Calculated properties

We ran GGA-PBEsol on monoclinic titanium orthosilicate (C2, monoclinic) and found that its a-axis lattice constant is 14.32 Å, its length of lattice vector b is 5.108 Å, its c lattice constant is 9.316 Å, its theoretical density is 2.599 g cm⁻³, its average distance from each atom to its closest neighbor is 1.692 Å and its lattice parameter β (conventional cell) is 128.0 °.